[r2SCAN] Au at the coincidence interface of Ru(0001) with Ti-terminated TiN(111), most stable site, one solute atom per 1.01 nm², matched at 16:13 surface cells, rotated by 13.9°, TiN strained by 0.3% and 0.3% (remark: an idealized interface, with no sites tried inside the TiN): shortest Au-Ru distance from the solute = 2.70 Å, shortest Au-Ti distance from the solute = 2.76 Å, shortest Au-N distance from the solute = 3.30 Å, atoms-in-molecules (AIM) charge of the Au solute atom = -0.88 e, Hirshfeld magnetic moment of the gold solute = 0.00 μB, Voronoi atomic volume of segregated Au = 14.8 Å³